First-principles data

Compound; Symmetry; Case; Theory; Result
SnBiSb2; R-3m; 121Sb Mössbauer spectrum; r2SCAN+rVV10; "Sb isomer shift relative to InSb -1.65 mm/s; Mössbauer quadrupole coupling of antimony -0.36 mm/s; antimony electric field gradient (Vzz) 0.83 ×10²¹ V/m²; EFG asymmetry (Sb) 0.00"
LiGa2SbO6; C2/c; 121Sb Mössbauer resonance; r2SCAN; "Sb isomer shift relative to InSb 8.31 mm/s; Mössbauer quadrupole coupling of antimony 4.85 mm/s; antimony electric field gradient (Vzz) -11.1 ×10²¹ V/m²; EFG asymmetry (Sb) 0.39"
La3Cu3Sb4; I-43d; 121Sb Mössbauer spectrum; r2SCAN; "Sb isomer shift relative to InSb 0.96 mm/s; Mössbauer quadrupole coupling of antimony 8.27 mm/s; antimony electric field gradient (Vzz) -18.9 ×10²¹ V/m²; EFG asymmetry (Sb) 0.00"
Hf4GaSb; P4/mcc; 121Sb Mössbauer spectrum; r2SCAN; "Sb isomer shift relative to InSb 1.67 mm/s; Mössbauer quadrupole coupling of antimony -10.92 mm/s; antimony electric field gradient (Vzz) 24.9 ×10²¹ V/m²; EFG asymmetry (Sb) 0.00"
La6Sn2SbTe3; C2/m; 121Sb Mössbauer resonance; r2SCAN+rVV10; "Sb isomer shift relative to InSb 1.17 mm/s; Mössbauer quadrupole coupling of antimony -1.00 mm/s; antimony electric field gradient (Vzz) 2.29 ×10²¹ V/m²; EFG asymmetry (Sb) 0.66"
palladium gallium antimonide (Pd9Ga2Sb); P4/mmm; 121Sb Mössbauer resonance; r2SCAN; "Sb isomer shift relative to InSb 0.29 mm/s; Mössbauer quadrupole coupling of antimony -1.10 mm/s; antimony electric field gradient (Vzz) 2.52 ×10²¹ V/m²; EFG asymmetry (Sb) 0.00"
nickel zinc antimonide (Ni3Zn2Sb); P-3m1; 121Sb Mössbauer resonance; r2SCAN; "Sb isomer shift relative to InSb 3.08 mm/s; Mössbauer quadrupole coupling of antimony -1.28 mm/s; antimony electric field gradient (Vzz) 2.93 ×10²¹ V/m²; EFG asymmetry (Sb) 0.00"
hafnium rhodium antimonide (HfRh8Sb2); Immm; 121Sb Mössbauer resonance; r2SCAN; "Sb isomer shift relative to InSb 2.57 mm/s; Mössbauer quadrupole coupling of antimony -1.89 mm/s; antimony electric field gradient (Vzz) 4.30 ×10²¹ V/m²; EFG asymmetry (Sb) 0.09"
Sr2ZnSbP; P21/m; 121Sb Mössbauer resonance; r2SCAN+rVV10; "Sb isomer shift relative to InSb 1.13 mm/s; Mössbauer quadrupole coupling of antimony -3.15 mm/s; antimony electric field gradient (Vzz) 7.19 ×10²¹ V/m²; EFG asymmetry (Sb) 0.71"
antimony arsenide (SbAs); C2/m; 121Sb Mössbauer resonance; r2SCAN+rVV10; "Sb isomer shift relative to InSb -2.84 mm/s; Mössbauer quadrupole coupling of antimony 7.61 mm/s; antimony electric field gradient (Vzz) -17.4 ×10²¹ V/m²; EFG asymmetry (Sb) 0.19"
Sr2SmSbO6; P21/c; 121Sb Mössbauer spectrum; r2SCAN; "Sb isomer shift relative to InSb 8.25 mm/s; Mössbauer quadrupole coupling of antimony -0.45 mm/s; antimony electric field gradient (Vzz) 1.03 ×10²¹ V/m²; EFG asymmetry (Sb) 0.97"
Na3ScSb2Se6; C2/m; 121Sb Mössbauer resonance; r2SCAN+rVV10; "Sb isomer shift relative to InSb -8.27 mm/s; Mössbauer quadrupole coupling of antimony 0.15 mm/s; antimony electric field gradient (Vzz) -0.33 ×10²¹ V/m²; EFG asymmetry (Sb) 0.65"
strontium copper antimonide (SrCuSb); P63/mmc; 121Sb Mössbauer resonance; r2SCAN+rVV10; "Sb isomer shift relative to InSb 2.00 mm/s; Mössbauer quadrupole coupling of antimony 2.69 mm/s; antimony electric field gradient (Vzz) -6.13 ×10²¹ V/m²; EFG asymmetry (Sb) 0.00"
Al2SbSe4; P4/nnc; 121Sb Mössbauer spectrum; r2SCAN+rVV10; "Sb isomer shift relative to InSb -6.46 mm/s; Mössbauer quadrupole coupling of antimony 15.57 mm/s; antimony electric field gradient (Vzz) -35.5 ×10²¹ V/m²; EFG asymmetry (Sb) 0.00"
sodium tin antimonide (NaSnSb); P63mc; 121Sb Mössbauer resonance; r2SCAN+rVV10; "Sb isomer shift relative to InSb -0.25 mm/s; Mössbauer quadrupole coupling of antimony 3.65 mm/s; antimony electric field gradient (Vzz) -8.32 ×10²¹ V/m²; EFG asymmetry (Sb) 0.00"
CsCuSb2Cl8; P-1; 121Sb Mössbauer resonance; r2SCAN+rVV10; "Sb isomer shift relative to InSb -6.40 mm/s; Mössbauer quadrupole coupling of antimony 9.58 mm/s; antimony electric field gradient (Vzz) -21.8 ×10²¹ V/m²; EFG asymmetry (Sb) 0.52"
Pd6SnSbTe; I4mm; 121Sb Mössbauer resonance; r2SCAN; "Sb isomer shift relative to InSb -0.16 mm/s; Mössbauer quadrupole coupling of antimony 8.23 mm/s; antimony electric field gradient (Vzz) -18.8 ×10²¹ V/m²; EFG asymmetry (Sb) 0.00"
EuPdSbO6; P-31c; 121Sb Mössbauer resonance; r2SCAN; "Sb isomer shift relative to InSb 7.38 mm/s; Mössbauer quadrupole coupling of antimony -2.28 mm/s; antimony electric field gradient (Vzz) 5.19 ×10²¹ V/m²; EFG asymmetry (Sb) 0.09"
AgSb(SO4)2; R-3; 121Sb Mössbauer resonance; r2SCAN; "Sb isomer shift relative to InSb -12.95 mm/s; Mössbauer quadrupole coupling of antimony 0.45 mm/s; antimony electric field gradient (Vzz) -1.02 ×10²¹ V/m²; EFG asymmetry (Sb) 0.00"
Pd8SbTe2; C2/m; 121Sb Mössbauer spectrum; r2SCAN; "Sb isomer shift relative to InSb 1.86 mm/s; Mössbauer quadrupole coupling of antimony -5.46 mm/s; antimony electric field gradient (Vzz) 12.5 ×10²¹ V/m²; EFG asymmetry (Sb) 0.62"
Ag4SbSe5; I4/m; 121Sb Mössbauer resonance; r2SCAN; "Sb isomer shift relative to InSb -3.93 mm/s; Mössbauer quadrupole coupling of antimony -2.16 mm/s; antimony electric field gradient (Vzz) 4.94 ×10²¹ V/m²; EFG asymmetry (Sb) 0.00"
Cs2SbF5; Cmcm; 121Sb Mössbauer resonance; r2SCAN; "Sb isomer shift relative to InSb -4.56 mm/s; Mössbauer quadrupole coupling of antimony 13.18 mm/s; antimony electric field gradient (Vzz) -30.1 ×10²¹ V/m²; EFG asymmetry (Sb) 0.08"
YbPdSb; Pnma; 121Sb Mössbauer spectrum; r2SCAN; "Sb isomer shift relative to InSb 1.85 mm/s; Mössbauer quadrupole coupling of antimony -3.87 mm/s; antimony electric field gradient (Vzz) 8.83 ×10²¹ V/m²; EFG asymmetry (Sb) 0.26"
ordered SbTe0.5S2.5; Cmcm; 121Sb Mössbauer resonance; r2SCAN+rVV10; "Sb isomer shift relative to InSb -6.42 mm/s; Mössbauer quadrupole coupling of antimony 8.26 mm/s; antimony electric field gradient (Vzz) -18.8 ×10²¹ V/m²; EFG asymmetry (Sb) 0.41"
K2Li4SbAs; Pmm2; 121Sb Mössbauer spectrum; r2SCAN; "Sb isomer shift relative to InSb 1.76 mm/s; Mössbauer quadrupole coupling of antimony -4.09 mm/s; antimony electric field gradient (Vzz) 9.33 ×10²¹ V/m²; EFG asymmetry (Sb) 0.88"
nickel indium antimonide (Ni6InSb); Pmm2; 121Sb Mössbauer resonance; r2SCAN; "Sb isomer shift relative to InSb 3.56 mm/s; Mössbauer quadrupole coupling of antimony -1.06 mm/s; antimony electric field gradient (Vzz) 2.43 ×10²¹ V/m²; EFG asymmetry (Sb) 0.82"
strontium palladium antimonide (Sr3Pd7Sb2); P2/m; 121Sb Mössbauer resonance; r2SCAN; "Sb isomer shift relative to InSb 1.92 mm/s; Mössbauer quadrupole coupling of antimony 5.06 mm/s; antimony electric field gradient (Vzz) -11.5 ×10²¹ V/m²; EFG asymmetry (Sb) 0.90"
iron nickel antimonide (FeNi5Sb); P4/mmm; 121Sb Mössbauer resonance; r2SCAN; "Sb isomer shift relative to InSb 1.55 mm/s; Mössbauer quadrupole coupling of antimony 4.21 mm/s; antimony electric field gradient (Vzz) -9.61 ×10²¹ V/m²; EFG asymmetry (Sb) 0.00"
Rb2NaSbCl6; Fm-3m; 121Sb Mössbauer resonance; r2SCAN+rVV10; "Sb isomer shift relative to InSb -11.07 mm/s; Mössbauer quadrupole coupling of antimony 0.00 mm/s"
ordered Ba3Sb0.5P1.5; P21/m; 121Sb Mössbauer resonance; r2SCAN+rVV10; "Sb isomer shift relative to InSb 1.20 mm/s; Mössbauer quadrupole coupling of antimony 1.52 mm/s; antimony electric field gradient (Vzz) -3.47 ×10²¹ V/m²; EFG asymmetry (Sb) 0.38"
KGaSb; Pmmn; 121Sb Mössbauer spectrum; r2SCAN+rVV10; "Sb isomer shift relative to InSb 0.00 mm/s; Mössbauer quadrupole coupling of antimony 6.69 mm/s; antimony electric field gradient (Vzz) -15.3 ×10²¹ V/m²; EFG asymmetry (Sb) 0.14"
cobalt bismuth antimonide (CoBiSb); Pmn21; 121Sb Mössbauer resonance; r2SCAN; "Sb isomer shift relative to InSb -0.34 mm/s; Mössbauer quadrupole coupling of antimony 8.57 mm/s; antimony electric field gradient (Vzz) -19.5 ×10²¹ V/m²; EFG asymmetry (Sb) 0.09"